DFT results

| Formula | Space group | Case | Functional | E_vac − EF [eV] |
|---|---|---|---|---|
| LiBaBi | P-6m2 | (11-20) face, 7.3 Å thin film | PBE+rVV10L | 3.2 |
| CuAlTe2 | R-3m | (11-20) face, 5.9 Å thin film | DFT (PBEsol) | 4.5 |
| TiNiSi2 | Pmn21 | (100) face, 5.7 Å thin film | r2SCAN+rVV10 | 4.5 |
| Ca2InN | Cmcm | (001) surface, 7.5 Å film | DFT (PBE) | 3.1 |